Calculated properties

## Zn16CS15 (#156)
LDA results
remark: doubtful: the moment doesn't fit the electron count, so bands are partly filled on this k-mesh
largest atomic spin magnetic moment: 0.221 Bohr magnetons

## La2AuAl6Ge4 (R-3m), neutral Al-on-Au antisite, 52-atom cell, from the pure elements
PBEsol results
remark: doubtful
defect formation enthalpy ΔH_f: 2.5 eV

## SrS2O6 (#146)
SevenNet-0+D3(BJ) (machine-learned potential) results
polycrystalline shear modulus in the Voigt-Reuss-Hill approximation: 6.37 GPa
polycrystalline Young's modulus (Hill): 16.35 GPa
elastic stiffness c11: 28.04 GPa
elastic stiffness c12: 16.46 GPa
elastic stiffness c13: 0.72 GPa
elastic stiffness c33: 25.01 GPa

## HfO (#189)
PBEsol results
volume per atom: 12 Å^3/atom

## CaMgAgGa (F-43m), (110) surface, 12.2 Å film
HSEsol results
calculated band gap: 0.0 eV

## Pt4Ag5 (I4/mmm), (100) surface, 8.5 Å film
PBEsol results
electron work function: 4.7 eV

## LiCa4Sc3 (Cmmm)
HSE06 results
E_form: 0.3 eV per atom

## A15 V3Sn, silver-on-vanadium substitution, site fraction 1/24
HSE06 results
ΔE_sub: 1.0 eV

## Sc7MoN8 (#69), closely spaced impurity pair
PBEsol results
remark: doubtful
binding energy E_b of the defect pair (negative for attraction): -0.168 eV

## CaRu2As2 (#139), (100) face, film thickness 6.2 Å
r2SCAN results
γ_surf: 1.6 J/m²

## CaRh6As4 (P-6m2), Sn substituting for As (9-fold site), 1 in 12
SG4 results
density of states within about 0.4 eV of the Fermi energy: 0.493 states/eV per atom

## Heusler ScCu2Ga (#225), tungsten-on-scandium substitution, site fraction 1/8
r2SCAN results
ΔE_sub: 2.8 eV

## Y2IrNi (#38), (010) face, film thickness 3.9 Å
MGGAC results
density of states within about 0.2 eV of the Fermi energy: 0.632 states/eV per atom

## Li2O (Pnma), Cd substituting for Li (3-fold site), 1 in 32
HSE06 results
length of lattice vector a: 5.174 Å
lattice constant b: 3.164 Å
cell parameter along the c axis: 5.891 Å
⟨d_NN⟩ (dopant site, 3-fold coordination): 2.335 Å
relative change in mean atomic volume: 6.615 %

## LaPd6Te2 (I4mm), (100) surface, 6.2 Å film
BEEF-vdW results
remark: doubtful: it includes the strain energy of another functional's geometry
γ_surf: 0.9 J/m²

## WHfTe4 (#8)
LDA results
remark: doubtful: it includes the strain energy of another functional's geometry
E_form: -0.3 eV per atom